Calculated properties

rev-vdW-DF2 predicts that Pt_4 on a bare (110)-oriented rutile TiO2 substrate (most stable structure located, not reacted with the substrate) (remark: the same calculation in r2SCAN+rVV10 missed its lab check; the program warned about an electronic state; depends on the slab's thickness) has an Eb/n relative to isolated gas-phase atoms (positive = bound) of 4.00 eV.
RPBE//r2SCAN+rVV10 predicts that the reaction BaCl2* → Ba vacancy + BaCl2(g) at a top Ba atom (originally bonded to 7 F) on BaF2(111) (1.48 nm² surface cell) (remark: not checked against measurements) has an energy change on desorption of the etch product of 4.11 eV.
LAK with a full core hole on r2SCAN geometries gives an O atom (neighbours Ga at 1.81 Å (which has 4 O), Ga at 1.82 Å (5 O), Ga at 2.09 Å (6 O)) in amorphous Ga2O3 (no defects, quench #8, broadening = 1 eV, energy calibrated to expt. ZnO peak) (remark: such values missed their lab check; a learned potential made the glass) an oxygen K-edge XAS onset (0.25 Mb cross-section threshold) of 532.43 eV, a centroid energy of the O K-edge absorption spectrum between 528 and 548 eV of 539.06 eV, an O K-edge NEXAFS peak position (1st of 3) of 534.8 eV, an energy of the 2nd of 3 maxima in the oxygen K-edge X-ray absorption spectrum of 538.5 eV and a position of the 3rd of 3 oxygen K-edge X-ray absorption peaks of 543.5 eV.
optB88-vdW//rev-vdW-DF2 gives SiH3CH3* → SiH2CH3* + H* on Co/Si-terminated CoSi(100) with 1.3 iPr-amd per nm² (1.56 nm² cell, iPr-amd: N,N'-diisopropylacetamidinate) (remark: the same calculation in rev-vdW-DF2 missed its lab check on clean surfaces' barriers) a reverse activation barrier from the separately adsorbed products of 0.56 eV and a transition-state energy relative to the gas-phase reactant of -0.85 eV.
optB88-vdW//rev-vdW-DF2 gives the dissociation of adsorbed N2O to adsorbed NO and N on Mo(110) with 2.3 preadsorbed acetylacetonate ligands per nm² (1.75 nm² cell, acac: acetylacetonate) (remark: the same calculation in rev-vdW-DF2 missed its lab check on clean surfaces' barriers; the layer has a lower arrangement that the search missed; the barrier may be too high, as the path starts above the reactants' lowest state; the layer rearranges into a higher form than its reference, and a lower one may exist; the clean surface's cell may differ in width; the clean surface's value is doubtful) a ΔETS relative to the clean surface (gas-phase reference for both) of 0.43 eV.
r2SCAN+rVV10 gives the reaction O-H* + O-Mg(C5H5)* → (O)2Mg* + CpH (later ligand exchange; following O-H* + MgCp2 → O-Mg(C5H5)* + CpH; the grafted Mg is bonded to two O and one OH of the surface) on hydroxylated monoclinic-phase HfO2(-111) at 2.3 terminal plus 2.3 bridging OH per nm² (1.31 nm² supercell) (remark: this method missed its lab check on barriers) an energy barrier of 1.25 eV, a backward activation energy from the adsorbed product complex of 0.01 eV and an overall activation energy (maximum energy increase from any state to any later state, including desorption) of 2.54 eV.
r2SCAN+rVV10 predicts that a substrate-free film of 10 cation planes cut parallel to (110) from a halite-type ZnO crystal (Fm-3m) (2×2 lateral supercell (A = 51 Å²), top and bottom surfaces each carrying 3 HF) (remark: not checked against measurements) has a surface formation energy (mean of both faces, relative to the crystal and free HF at 0 K) of -0.30 J m⁻², a total energy referenced to the bulk P63mc wurtzite crystal and isolated HF molecules (T = 0 K) of 99.5 meV per cation, an energy of the crystal that it was cut from relative to the bulk wurtzite (P63mc) phase of 148.0 meV per cation and a total-energy change on adsorption per HF added to the pristine slab (negative if stabilizing) of -2.479 eV.
ωB97M-V//r2SCAN+rVV10 predicts that the ligand transfer F* + GaCl3 → Cl* + GaFCl2, which hands Cl to a top Al atom (originally bonded to 2 O and 2 F) on fluorine-passivated α-Al2O3(0001) with 10.2 fluorine atoms per nm² (1.37 nm² surface cell) (remark: r2SCAN+rVV10 missed its lab check on barriers; a higher saddle may lie on the way; the starting site has a lower form) has a ΔE‡ relative to the adsorbed state of 0.42 eV, a ΔETS (relative to the separated reactants) of -0.70 eV and a backward barrier from the adsorbed product state of 0.22 eV.